Simulation summary

Pb6GeO8 (space group F-43m) / HSE06 / computed Eg (direct) 3.45 eV
Th3Ru (space group Pnma) / r2SCAN / E_form -0.32 eV/atom
Bi4As2Se3 (space group P-3m1) / HSE06+D3 / E_form of the lowest-energy stoichiometric antisite pair 1.20 eV
(XeF2)(IF5) (space group I4/m), (312) surface plane / r2SCAN+rVV10 / surface formation energy 0.20 J/m^2
Ga7Ta8TcF48 (space group P1) / r2SCAN (remark: the magnetic order is undecided) / magnetic moment 0.06 μ_B/atom
(10-10)-oriented Ca2Ni12As7 surface (space group P-6) / RPBE (remark: on the NiAs side of (10−10), next to Ca and Ni) / dissociative chemisorption energy of H2 with fragments on neighbouring sites at the RPBE level -0.05 eV
beta-VTeO4 (space group P21/c) / r2SCAN+U / density ρ 4.95 g/cm^3 / energy relative to the most stable decomposition products 10 meV/atom
chalcopyrite LiAlTe2 / HSE06 / computed Eg (direct) 3.13 eV / computed band gap with SOC 2.88 eV
(10-14)-oriented Bi3O3S surface (space group R-3) / r2SCAN / surface formation energy 0.24 J/m^2
Hg2CdTe3 (space group Cc) / r2SCAN / density ρ 7.01 g/cm^3 / energy relative to the most stable decomposition products 4 meV/atom / E_coh 1.79 eV/atom
SbSiTe3 (space group R-3) / r2SCAN+rVV10, at 300 K with vibrations / r2SCAN volume at room temperature including vibrational effects 32.78 Å³ per atom
(10-10)-oriented Ta2Cr3Si surface (space group P6_3/mmc), no spin / r2SCAN+rVV10 / WF 4.60 eV
(103)-oriented La3IrSn surface (space group Pnma) / r2SCAN / WF 2.56 eV
ZrCdZn2 (space group P4/mmm), no spin / r2SCAN / density ρ 7.73 g/cm^3 / E_coh 2.64 eV/atom / electronic DOS g(EF) 0.399 per eV per atom
(201)-oriented Zr2Be2Pb surface (space group P4/mbm) / r2SCAN / WF 4.05 eV
W2Mo3Si3 (space group Ibam) / PBEsol / E_form -0.37 eV/atom
NiAsO3 (space group P-31m) / r2SCAN+U+rVV10 / shear modulus of elasticity 50 GPa / tensile modulus 131 GPa
Sb2Si3O9 (space group P6_3/m) / r2SCAN+D4 (remark: without LO-TO splitting) / highest-frequency Γ mode without LO–TO splitting 1087 cm^-1
GaAlAsP (space group R3m) / HSE06 / computed Eg (direct) 2.10 eV / computed band gap with SOC 2.01 eV
CaZrPd2 (space group Fm-3m), elements: metals / r2SCAN / E_form of the lowest-energy stoichiometric antisite pair -1.25 eV
Na2CN2 (space group C2/m) / HSE06 / computed Eg (direct) 4.72 eV
Pd7Au5 (space group C2/m) / OFR2 / density ρ 15.25 g/cm^3 / electronic DOS g(EF) 1.12 per eV per atom
CaPt3P (space group P4/nmm), (201) surface / r2SCAN / surface formation energy 1.01 J/m^2
(10-10)-oriented HfTi3 surface (space group P6_3/mmc) / r2SCAN+rVV10 / WF 3.94 eV